We ran r2SCAN on Ba3V4Ag3 [C2/m] and found that its maximum on-site magnetic moment is 1.57 Bohr magnetons, its μ_0M is 0.03 T and its absolute DOS spin polarization at E_F is 4 %. When V6InSn [Pm-3] is calculated with r2SCAN, the maximum on-site magnetic moment is 1.58 Bohr magnetons, the μ_0M is 0.00 T, the absolute DOS spin polarization at E_F is 0.00 % and the energy of the lowest non-ferromagnetic order relative to the ferromagnetic state is -92 meV per magnetic atom.